Simulation summary

An ordered monolayer of the amine C4H11N (R-NH2 → RNH2*, R = butyl) on clean Cu(110) (4.46 molecules per nm², 2 per cell) was studied in optB88-vdW on rev-vdW-DF2 geometries (remark: this kind of calculation missed its lab check; such changes were mostly too negative; noisy by about 0.05 eV; a thicker slab binds a little more weakly), where its change in work function on coating equals -2.50 eV.

An ordered monolayer of the phosphonic acid C12H24F3O3P (R-PO(OH)2 → RPO3H* + ½ H2, R = 12,12,12-trifluorododecyl) on bare Co(0001) (3.81 molecules per nm², 1 per cell) was studied in r2SCAN+rVV10 on rev-vdW-DF2 geometries (remark: this kind of calculation missed its lab check; such changes were mostly too negative), where its change in work function on coating equals -0.24 eV.

An ordered monolayer of C6H6O (R-OH → RO* + H*, R = phenyl, H* on a surface anion) on bare rutile GeO2(110) (4.2 molecules per nm², 3 per cell) was studied in r2SCAN+rVV10 on rev-vdW-DF2 geometries (remark: this kind of calculation missed its lab check; sensitive to the slab's thickness; such changes were mostly too negative; protons moved, so the layer isn't quite the equation's product), where its change in work function on coating (the step in the vacuum level, with no band bending) equals -1.61 eV.

Within BEEF-vdW on rev-vdW-DF2 geometries, an ordered monolayer of the alcohol C8H18O (R-OH → RO* + H*, R = octyl, H* on a surface anion) on bare rutile TiO₂(110) (2.61 molecules per nm², 1 per cell) (remark: this kind of calculation missed its lab check; sensitive to the slab's thickness; such changes were mostly too negative) is found to have a change in work function on coating (the step in the vacuum level, with no band bending) of -1.28 eV.

An ordered monolayer of the thiol C4H10S (R-SH → RS* + ½ H2, R = butyl) on clean Nb(110) (4.34 molecules per nm², 1 per cell) was studied in r2SCAN+rVV10 on rev-vdW-DF2 geometries (remark: this kind of calculation missed its lab check; such changes were mostly too negative), where its change in work function on coating equals -2.28 eV.

Within BEEF-vdW on rev-vdW-DF2 geometries, an ordered monolayer of the alcohol C8H18O (R-OH → RO* + H*, R = octyl, H* on a surface anion) on clean monoclinic ZrO₂(1̄11) (2.25 molecules per nm², 1 per cell) (remark: this kind of calculation missed its lab check; such changes were mostly too negative) is found to have a change in work function on coating (the step in the vacuum level, with no band bending) of -0.97 eV.

An ordered monolayer of the sulfonic acid C6H6O3S (R-SO3H → RSO3* + H*, R = phenyl, H* on a surface anion) on bare tetragonal SrTiO3(001), TiO2-ended (2.2 molecules per nm², 2 per cell) was studied in optB88-vdW on rev-vdW-DF2 geometries (remark: this kind of calculation missed its lab check; such changes were mostly too negative), where its change in work function on coating (the step in the vacuum level, with no band bending) equals 0.56 eV.

An ordered monolayer of the thiol C11H22S (R-SH → RS* + ½ H2, R = undec-10-enyl) on bare NiAl(110) (3.46 molecules per nm², 2 per cell) was studied in optB88-vdW on rev-vdW-DF2 geometries (remark: this kind of calculation missed its lab check; such changes were mostly too negative; noisy by about 0.05 eV), where its change in work function on coating equals -0.73 eV.

Within BEEF-vdW on rev-vdW-DF2 geometries, an ordered monolayer of the thiol C11H24S (R-SH → RS* + ½ H2, R = undecyl) on clean Ir(111) (5.24 molecules per nm², 1 per cell) (remark: this kind of calculation missed its lab check; such changes were mostly too negative) is found to have a change in work function on coating of -2.20 eV.

Within BEEF-vdW on rev-vdW-DF2 geometries, an ordered monolayer of the alcohol C12H26O (R-OH → RO* + ½ H2, R = dodecyl) on clean Pt(111) (4.28 molecules per nm², 2 per cell) (remark: this kind of calculation missed its lab check; such changes were mostly too negative) is found to have a change in work function on coating of -0.86 eV.

Within optB88-vdW on rev-vdW-DF2 geometries, an ordered monolayer of the phosphonic acid C10H6F17O3P (R-PO(OH)2 → RPO3H* + ½ H2, R = 1H,1H,2H,2H-perfluorodecyl) on bare Al(111) (2.9 molecules per nm², 1 per cell) (remark: this kind of calculation missed its lab check; such changes were mostly too negative; noisy by about 0.05 eV; a thicker slab binds a little more weakly) is found to have a change in work function on coating of -0.04 eV.

An ordered monolayer of the thiol C6H5F9S (R-SH → RS* + ½ H2, R = 1H,1H,2H,2H-perfluorohexyl) on clean Au(111) (3.43 molecules per nm², 1 per cell) was studied in optB88-vdW on rev-vdW-DF2 geometries (remark: this kind of calculation missed its lab check; without the metal adatoms that real thiolates bind; such changes were mostly too negative; noisy by about 0.05 eV; without the herringbone reconstruction), where its change in work function on coating equals 0.25 eV.

An ordered monolayer of the phosphonic acid C10H6F17O3P (R-PO(OH)2 → RPO3H* + H*, R = 1H,1H,2H,2H-perfluorodecyl, H* on a surface anion) on pristine α-Al₂O₃(11̄02) (2.74 molecules per nm², 2 per cell) was studied in BEEF-vdW on rev-vdW-DF2 geometries (remark: this kind of calculation missed its lab check; such changes were mostly too negative; protons moved, so the layer isn't quite the equation's product), where its change in work function on coating (the step in the vacuum level, with no band bending) equals 0.89 eV.

An ordered monolayer of the phosphonic acid C12H11O3P (R-PO(OH)2 → RPO3H* + H*, R = biphenyl-4-yl, H* on a surface anion) on uncoated GaN(101̄0) substrate (3.04 molecules per nm², 1 per cell) was studied in r2SCAN+rVV10 on rev-vdW-DF2 geometries (remark: this kind of calculation missed its lab check; such changes were mostly too negative; protons moved, so the layer isn't quite the equation's product), where its change in work function on coating (the step in the vacuum level, with no band bending) equals 0.89 eV.

Within rev-vdW-DF2, an ordered monolayer of the thiol C18H38S (R-SH → RS* + H*, R = octadecyl, H* on a surface anion) on uncoated hexagonal La₂O₃ (0001) (2.99 molecules per nm², 2 per cell) (remark: this kind of calculation missed its lab check; such changes were mostly too negative; includes a rearrangement of the surface) is found to have a change in work function on coating (the step in the vacuum level, with no band bending) of -0.28 eV.

An ordered monolayer of the amine C18H39N (R-NH2 → RNH2*, R = octadecyl) on uncoated RuAl(110) substrate (3.19 molecules per nm², 2 per cell) was studied in optB88-vdW on rev-vdW-DF2 geometries (remark: this kind of calculation missed its lab check; r2SCAN+rVV10's magnetism here may be an artefact; such changes were mostly too negative; noisy by about 0.05 eV), where its change in work function on coating equals -2.31 eV.

An ordered monolayer of the phosphonic acid C12H27O3P (R-PO(OH)2 → RPO3H* + H*, R = dodecyl, H* on a surface anion) on bare MgO(100) (3.79 molecules per nm², 1 per cell) was studied in BEEF-vdW on rev-vdW-DF2 geometries (remark: this kind of calculation missed its lab check; such changes were mostly too negative), where its change in work function on coating (the step in the vacuum level, with no band bending) equals 1.08 eV.

An ordered monolayer of the phosphonic acid C18H39O3P (R-PO(OH)2 → RPO3H* + H*, R = octadecyl, H* on a surface anion) on uncoated RuO₂(110) substrate (2.55 molecules per nm², 1 per cell) was studied in r2SCAN+rVV10 on rev-vdW-DF2 geometries (remark: this kind of calculation missed its lab check; r2SCAN+rVV10's magnetism here may be an artefact; such changes were mostly too negative; without spin, though the layer may be magnetic), where its change in work function on coating equals -0.62 eV.

An ordered monolayer of the alkene C6H12 (Si-H* + R-CH=CH2 → Si-CH2CH2R*, R = butyl) on (110)-oriented silicon passivated with one hydrogen atom on each topmost atom (4.79 molecules per nm², 2 per cell) was studied in r2SCAN+rVV10 on rev-vdW-DF2 geometries (remark: this kind of calculation missed its lab check; such changes were mostly too negative), where its change in work function on coating (the step in the vacuum level, with no band bending) equals -0.70 eV.

Within BEEF-vdW on rev-vdW-DF2 geometries, an ordered monolayer of the carboxylic acid C7H5F9O2 (R-COOH → RCOO* + H*, R = 1H,1H,2H,2H-perfluorohexyl, H* on a surface anion) on clean monoclinic HfO₂(001) (2.53 molecules per nm², 2 per cell) (remark: this kind of calculation missed its lab check; such changes were mostly too negative; the surface may rebuild to a lower form; includes a rearrangement of the surface) is found to have a change in work function on coating (the step in the vacuum level, with no band bending) of -1.23 eV.

Within rev-vdW-DF2, an ordered monolayer of the phosphonic acid C7H9O3P (R-PO(OH)2 → RPO3H* + ½ H2, R = benzyl) on clean Ru(0001) (3.97 molecules per nm², 2 per cell) (remark: this kind of calculation missed its lab check; such changes were mostly too negative) is found to have a change in work function on coating of -2.34 eV.

An ordered monolayer of the amine C6H7N (R-NH2 → RNH2*, R = phenyl) on bare Rh(111) (3.22 molecules per nm², 1 per cell) was studied in r2SCAN+rVV10 on rev-vdW-DF2 geometries (remark: this kind of calculation missed its lab check; such changes were mostly too negative), where its change in work function on coating equals -2.15 eV.

An ordered monolayer of the phosphonic acid C11H25O4P (R-PO(OH)2 → RPO3H* + ½ H2, R = 11-hydroxyundecyl) on uncoated TiN(100) substrate (3.2 molecules per nm², 2 per cell) was studied in optB88-vdW on rev-vdW-DF2 geometries (remark: this kind of calculation missed its lab check; such changes were mostly too negative; noisy by about 0.05 eV), where its change in work function on coating equals 0.99 eV.

Within optB88-vdW on rev-vdW-DF2 geometries, an ordered monolayer of the phosphonic acid C11H23O3P (R-PO(OH)2 → RPO3H* + H*, R = undec-10-enyl, H* on a surface anion) on pristine (101̄0) surface of wurtzite ZnO (2.39 molecules per nm², 2 per cell) (remark: this kind of calculation missed its lab check; such changes were mostly too negative; protons moved, so the layer isn't quite the equation's product) is found to have a change in work function on coating (the step in the vacuum level, with no band bending) of 0.03 eV.